Simulation summary

Within r2SCAN, monoclinic indium niobium oxide InNbO₄ (C2/c) (on the lattice of BiNbO4) is found to have an average nearest-neighbour interatomic distance of 1.968 angstrom and an average distance from the In site to its 8 nearest neighbors of 2.432 angstrom.